Computed values

tetragonal Sn2PbSi [No. 122]
functional: DFT-LDA
density of states N(E) averaged over approximately E_F ± 0.2 eV: 0.095 states/eV per atom

tetragonal K2MgGeS4 [No. 121]
functional: r²SCAN
unit-cell parameter a: 7.740 Å
c lattice constant: 6.397 Å
D_calc: 2.630 g cm⁻³
mean nearest-neighbour (NN) spacing: 2.509 Å